We ran HSE06 ΔSCF on r²SCAN+rVV10 geometries on a Sn atom (in C6H18N3Sn; bonded to 3 N, and to 2 N of the surface) of the adsorbed product of the step N-H* + Sn(NMe2)4 → N-Sn(NMe2)3* + HNMe2 on AlN(101̄0) with one NH₂ on each surface Al atom and one H on each surface N atom (θ = 1.08 nm⁻²) (remark: not checked against measurements; the product may have lower forms) and found that its core-level Sn 3d5/2 binding-energy shift (relative to Sn bonded to 4 N in gaseous Sn(NMe2)4) is -1.71 eV.
We ran r²SCAN ΔSCF on r²SCAN+rVV10 geometries on a Sn atom (in C6H18N3Sn; bonded to 3 N, and to 3 Cu of the surface) of reacted Sn(NMe2)4 (split into C6H18N3Sn (on Cu) and C2H6N (on Cu)) on bare Cu(111) (coverage 0.67 per nm²) (remark: not checked against measurements; other products may be lower) and found that its core-level Sn 3d5/2 binding-energy shift (relative to Sn bonded to 4 N in gaseous Sn(NMe2)4, after adding the adsorbate-free surface's work function) is -1.20 eV, its initial-state part of the Sn 3d5/2 shift (relative to Sn bonded to 4 N in gaseous Sn(NMe2)4, after adding the adsorbate-free surface's work function) is 1.15 eV and its final-state (screening) part of the Sn 3d5/2 shift (relative to Sn bonded to 4 N in gaseous Sn(NMe2)4, after adding the adsorbate-free surface's work function) is -2.35 eV.